Calculated properties

With r2SCAN+U, we obtain for SrCoF6 in R-3 a conduction-band density-of-states effective mass of 4.6 m0, an effective conduction band density of states (300 K) of 2.4e+20 per cm³, a spacing of the two lowest conduction bands in the spin channel of the CBM of 1.20 eV, an opposite-spin CB edge relative to the overall CB minimum of 0.56 eV, a mh* of 6.3 m0 and a hole DOS mass mdh of 7.8 m0.
With r2SCAN meta-GGA, we obtain for Mg2Ir3PdSn4 in P-4m2 a magnesium electric field gradient (Vzz) of 1.75 ×10²¹ V/m², an electric field gradient asymmetry η at the magnesium nucleus of 0.04, a magnitude of the Mg quadrupole coupling constant of 8.40 MHz, a highest Mg NQR frequency of 2.52 MHz, a palladium electric field gradient (Vzz) of 9.68 ×10²¹ V/m² and an electric field gradient asymmetry η at the palladium nucleus of 0.00.
Calculations on Rb2Mn3S4 in Ibam with r2SCAN+rVV10 yield a largest sphere-integrated spin magnetisation of 4.07 μB.
With r2SCAN meta-GGA, we obtain for UMoC2 in Pnma an elastic constant C11 of 435 GPa, an elastic constant C12 of 119 GPa, an elastic constant C13 of 192 GPa, an elastic constant C22 of 393 GPa, an elastic constant C23 of 159 GPa and an elastic constant C33 of 473 GPa.